Computed values

AK13 predicts that C$_{9}$H$_{5}$N in P-1 ((001) plane strained biaxially by +1.5%) has a hole mass (harmonic mean over directions) of 4.919 m_e.
PET-OMAD-S (machine-learned potential) predicts that AuCuTa$_{6}$ in P4/mmm (remark: without LO-TO splitting) has a highest zone-center phonon of 182 cm⁻¹.
MACE-MPA-0 (machine-learned potential) gives AsS$_{3}$Sc$_{3}$ in Cm a shear modulus (Hill average) of 8.93 GPa, a Young's modulus (Hill average) of 24.08 GPa, a Poisson's ratio (Hill average) of 0.348, a longitudinal speed of sound in a polycrystal of 3.914 km/s, a transverse speed of sound in a polycrystal of 1.890 km/s and an elastic Debye temperature of 205.8 K.
rev-vdW-DF2 predicts that ordered Zr$_{0.5}$Ti$_{0.5}$Se$_{2}$ in P2/m has a formation energy of -1.24 eV per atom.
PBEsol+D3 predicts that BaCa$_{2}$Se$_{8}$Sr in P422 (lattice fixed to that of BaSrCa$_{2}$Te$_{8}$) has an electron effective mass of 0.38 electron masses.
optB88-vdW gives BiLu$_{5}$Se$_{4}$ in Immm a density of states within about 0.2 eV of the Fermi level of 0.436 states/eV per atom.
GGA-PBEsol predicts that Al$_{2}$In$_{5}$N$_{3}$P$_{4}$ in R3m has a computed band gap of 0.00 eV.
HSE03 predicts that PdSSi in Pca2$_{1}$ has a computed smallest direct gap of 1.128 eV.